{"formula": "tetragonal ordered Ba2.5Ca0.5Mg2", "sg": "P4/mmm", "case": "(101) surface plane, d_slab = 4.2 Å", "xc": "r2SCAN+SOC", "DOS near EF (about ±0.2 eV) [states/eV per atom]": 1.870}
{"formula": "C2NZr3", "case": "slab model of the (10-10) surface, roughly 8 Å in thickness, a {211} face of the cubic parent, outermost carbon substituted with silicon", "xc": "WC", "DOS near EF (about ±0.2 eV) [states/eV per atom]": 0.535}
{"formula": "V2IrC", "sg": "P63/mmc", "case": "(11-20) surface, 7.1 Å film", "xc": "GGA-PBEsol", "DOS near EF (about ±0.2 eV) [states/eV per atom]": 0.807}
{"formula": "hexagonal Ga3Ge2Y3Zn", "sg": "P-62m", "case": "(10-10) surface plane, d_slab = 18.3 Å", "xc": "vdW-DF2", "DOS near EF (about ±0.2 eV) [states/eV per atom]": 0.403}
{"formula": "hexagonal Bi2GaHf3Zr3", "sg": "P-62m", "xc": "GGA-PBEsol", "DOS near EF (about ±0.2 eV) [states/eV per atom]": 0.376, "isotropic shear modulus μ (Hill approximation) [GPa]": 56.90, "Hill-averaged Young's modulus [GPa]": 146.7, "C11 [GPa]": 198.6, "C12 [GPa]": 86.65, "C13 [GPa]": 83.18}
{"formula": "tetragonal AlCaZn3", "sg": "I4mm", "case": "(100) surface plane, d_slab = 6.2 Å", "xc": "LDA", "DOS near EF (about ±0.2 eV) [states/eV per atom]": 0.650}
{"formula": "NiAgCu2In2", "sg": "P3m1", "xc": "HISS", "DOS near EF (about ±0.2 eV) [states/eV per atom]": 0.219}
{"formula": "hexagonal AlSiY", "sg": "P-62m", "case": "(10-10) surface plane, d_slab = 18.1 Å", "xc": "GGA-PBEsol", "DOS near EF (about ±0.2 eV) [states/eV per atom]": 0.510}
{"formula": "tetragonal Ir4Nb3Zn", "sg": "P4/mmm", "case": "(110) surface plane, d_slab = 10.1 Å", "xc": "HSE12", "DOS near EF (about ±0.2 eV) [states/eV per atom]": 0.588}
{"formula": "trigonal In6Ni3Pd", "sg": "P3m1", "case": "(11-20) surface plane, d_slab = 6.6 Å", "xc": "r²SCAN", "remark": "doubtful", "DOS near EF (about ±0.2 eV) [states/eV per atom]": 0.462}
{"formula": "HfAuAl", "sg": "P63/mmc", "xc": "r²SCAN", "DOS near EF (about ±0.2 eV) [states/eV per atom]": 0.615}
{"formula": "orthorhombic B4Co2Ta", "sg": "Immm", "case": "(001) surface plane, d_slab = 6.2 Å", "xc": "GGA-PBEsol", "DOS near EF (about ±0.2 eV) [states/eV per atom]": 0.669}
{"formula": "Ba3Pd2Cu2", "sg": "C2/m", "case": "(010) surface, 4.4 Å film", "xc": "r²SCAN", "DOS near EF (about ±0.2 eV) [states/eV per atom]": 0.505}
{"formula": "hexagonal Fe6Ge6Mg", "sg": "P6/mmm", "case": "(10-11) surface plane, d_slab = 7.5 Å", "xc": "GGA-PBEsol", "DOS near EF (about ±0.2 eV) [states/eV per atom]": 0.772, "near-EF spin polarization [%]": -26.34, "largest on-site spin moment [μ_B]": 1.869}
{"formula": "orthorhombic Ag6Au2Sb", "sg": "Immm", "xc": "WC", "DOS near EF (about ±0.2 eV) [states/eV per atom]": 0.255}
{"formula": "Mg4ZnGa", "sg": "P4/mmm", "case": "(110) surface, 4.6 Å film", "xc": "vdW-DF-C09", "DOS near EF (about ±0.2 eV) [states/eV per atom]": 0.349}